{"compound": "hexagonal gallium nitride", "system": "pair made of tin substituting for gallium and indium substituting for gallium, charge +1, atom: Sn with 4 N at 2.04 to 2.05 Å, part of the defect", "method": "HSE06 ΔSCF on r²SCAN geometries", "remark": "such values missed their lab check, which had only other elements", "Sn 3d binding energy minus that of tin substituting for gallium in charge state +1 [eV]": -0.04}